First-principles data

We ran r2SCAN on PrInTe2(0001) (No. 166) and found that its *OOH adsorption energy ΔE from r2SCAN is 3.72 eV.

We ran r2SCAN on Pd7In5(001) (No. 12) and found that its *OOH adsorption energy ΔE from r2SCAN is 3.15 eV.

When AgRhTe4 (No. 14) (slab: large) is calculated with r2SCAN (remark: +4.17 eV on another face), the *OOH adsorption energy ΔE from r2SCAN is 3.73 eV.

When CuPd5Se8 (No. 12) (slab: large) is calculated with r2SCAN (remark: +3.97 eV on another face), the *OOH adsorption energy ΔE from r2SCAN is 4.43 eV.